- lanthanum hexaboride [Pm-3m, cubic]: r²SCAN density of states within about 0.2 eV of the Fermi energy 0.121 states/eV per atom
- merenskyite (palladium ditelluride), (11-20) facet, 6.1 Å film: PBE density of states within about 0.2 eV of the Fermi energy 0.400 states/eV per atom
- HfTiN [Cmmm], (100) surface, 10.4 Å film: PBEsol density of states within about 0.2 eV of the Fermi energy 0.659 states/eV per atom
- HfRh3 [Pm-3m, cubic], (111) facet, 9.1 Å film: RPBE density of states within about 0.2 eV of the Fermi energy 1.021 states/eV per atom
- NiCu [P-6m2, hexagonal], (11-20) facet, 8.6 Å film: PBE density of states within about 0.2 eV of the Fermi energy 1.061 states/eV per atom, maximum spin magnetic moment on a single atom 0.414 Bohr magnetons
- HfZrSe2Te2 [Pm], sheet, 2 layers: LDA (remark: doubtful: differences from other cells or methods may come from unequal k-meshes, smearings or other settings) density of states within about 0.2 eV of the Fermi energy 0.199 states/eV per atom
- palladium monosilicide [P2_13, cubic], (001) facet, 9.8 Å film: PBEsol density of states within about 0.2 eV of the Fermi energy 0.386 states/eV per atom
- 4H-niobium diselenide, 2D sheet, 1 layer: r²SCAN+D3(BJ) density of states within about 0.2 eV of the Fermi energy 0.917 states/eV per atom
- Hf2CN [Pmmn, orthorhombic], (010) facet, 6.9 Å film: PBE density of states within about 0.2 eV of the Fermi energy 0.213 states/eV per atom
- PdCoO2 delafossite, (11-20) facet, 8.6 Å film: PW91 density of states within about 0.2 eV of the Fermi energy 0.486 states/eV per atom
- HgIn, (11-20)-cut slab, about 7 Å thick, with Ag for the outermost Hg: PBE (remark: doubtful) density of states within about 0.2 eV of the Fermi energy 0.494 states/eV per atom
- CoNiAl2 [P2_1, monoclinic], (100) facet, 13.7 Å film: PBEsol density of states within about 0.2 eV of the Fermi energy 0.667 states/eV per atom
- MgLu2Ga [Fm-3m], (110) surface, 10.0 Å film: SCAN density of states within about 0.2 eV of the Fermi energy 0.563 states/eV per atom
- PtNiSi2 [Pmc21]: PBE density of states within about 0.2 eV of the Fermi energy 0.257 states/eV per atom
- GeSiCSn [P3m1, trigonal], (11-20) facet, 5.6 Å film: LDA density of states within about 0.2 eV of the Fermi energy 0.437 states/eV per atom
- molybdenum phosphide [P-6m2, hexagonal], (11-20) facet, 11.2 Å film: PBE density of states within about 0.2 eV of the Fermi energy 0.724 states/eV per atom